DFT results

orthorhombic HfPb₂GeO₈ (Pmmm) was studied in DFT-r2SCAN (remark: without LO-TO splitting), where its highest phonon wavenumber at q = 0 (without LO–TO splitting) equals 785 cm-1.
tetragonal CaMgPtGe₂ (I-4m2) was studied in DFT-HSE06 (remark: without LO-TO splitting), where its highest phonon wavenumber at q = 0 (without LO–TO splitting) equals 300 cm-1.
triclinic Cd₂SnPbGe₂P₂As₂ (P1) was studied in DFT-r2SCAN (remark: without LO-TO splitting), where its highest phonon wavenumber at q = 0 (without LO–TO splitting) equals 320 cm-1.
monoclinic H₄CuO₂Br₂ (C2/m) was studied in DFT-PBEsol (remark: not the ground state; without LO-TO splitting), where its highest phonon wavenumber at q = 0 (without LO–TO splitting) equals 3330 cm-1.
tetragonal TiPtAl₂ (P4/mmm) was studied in DFT (LDA) (remark: without LO-TO splitting), where its highest phonon wavenumber at q = 0 (without LO–TO splitting) equals 398 cm-1.
Within PET-MAD-S 1.6 (machine-learned potential), monoclinic SrCu₂Sn₂ (C2/m) (uniaxial strain ∥ [001]: -1%) (remark: without LO-TO splitting) is found to have a highest phonon wavenumber at q = 0 (without LO–TO splitting) of 208 cm-1.
monoclinic Cu₂Ga₂STe₃ (C2) was studied in DFT-PBEsol (remark: without LO-TO splitting), where its highest phonon wavenumber at q = 0 (without LO–TO splitting) equals 304 cm-1.
Within vdW-DF-cx, B2 CoAl (Pm-3m) (+3.6% shear, axes [110] and [001]) (remark: without LO-TO splitting) is found to have a highest phonon wavenumber at q = 0 (without LO–TO splitting) of 366 cm-1.
Within HSE06+D3, NiO2 (R-3m) (remark: without LO-TO splitting) is found to have a highest phonon wavenumber at q = 0 (without LO–TO splitting) of 711 cm-1.
Within PET-OMat-S (machine-learned potential), orthorhombic SrP (Immm) (remark: without LO-TO splitting) is found to have a highest phonon wavenumber at q = 0 (without LO–TO splitting) of 419 cm-1.
CrIn4 (Im-3m) was studied in DFT-r2SCAN (remark: without LO-TO splitting), where its highest phonon wavenumber at q = 0 (without LO–TO splitting) equals 266 cm-1.
Within HSE06+D3(BJ), orthorhombic CrIrSe (Cmcm) (same cell size and shape as CrIrTe) (remark: without LO-TO splitting) is found to have a highest phonon wavenumber at q = 0 (without LO–TO splitting) of 371 cm-1.
Mg2Rh3In (Cmmm) (-2.25% uniaxial strain along [100], other dimensions held) was studied in DFT-r2SCAN (remark: without LO-TO splitting), where its highest phonon wavenumber at q = 0 (without LO–TO splitting) equals 325 cm-1.
Within DFT-HSE06, orthorhombic TaVN₂ (Pmm2) (remark: without LO-TO splitting) is found to have a highest phonon wavenumber at q = 0 (without LO–TO splitting) of 661 cm-1.
tetragonal Ga₄CN₂O (I-42m) was studied in DFT-PBEsol (remark: without LO-TO splitting), where its highest phonon wavenumber at q = 0 (without LO–TO splitting) equals 765 cm-1.
Within WC, cubic FeGa (Pm-3m) (remark: without LO-TO splitting) is found to have a highest phonon wavenumber at q = 0 (without LO–TO splitting) of 259 cm-1.